crystal	case	method	remark	result
ZrO2 (polar orthorhombic Pca2₁) doped with Ca on 3.12% of the cation sublattice and charge-balanced by vacancies on 1.56% of O sites	(001) film with εxx = εyy = +2% in the film plane, one Zr31CaO63 SQS supercell, all polar units switched together via the tetragonal phase	r2SCAN+rVV10	the tetragonal structure is no minimum here, so the path may pass by others	volume per cation site (at the transition state) 35.08 Å³; calculated band gap (at the transition state) 4.23 eV
a-InGaO (In:Ga = 1:1)	In atom (bonded to 4 O; 3.15 Å from the defect) at an O vacancy (charge 0; the missing O was bonded to 3 In and 1 Ga; nearest metals Ga at 1.7 Å, In at 2.0 Å, In at 2.5 Å, In at 2.7 Å and In at 3.2 Å)	LAK on r2SCAN geometries	such values missed their lab check, which had only other elements; a learned potential made the glass; it may ionize in a larger cell	quadrupole coupling C_Q of ¹¹⁵In 272 MHz